DFT results

- RuSi (ruthenium monosilicide) (Pm-3m), Ag(i) migration: DFT (r2SCAN) magnetic moment of Ag in the lowest-energy state 0 μB, ground-state relaxation volume 29.0 Å3, closest Ag-Si contact in the lowest-energy structure 2.63 Å, closest Ag-Ru contact in the lowest-energy structure 2.67 Å
- HfB2 (hafnium diboride) (P6/mmm), Ag(i) migration: DFT (r2SCAN) magnetic moment of Ag in the lowest-energy state 0 μB, ground-state relaxation volume 29.2 Å3, closest Ag-B contact in the lowest-energy structure 2.06 Å, closest Ag-Hf contact in the lowest-energy structure 2.64 Å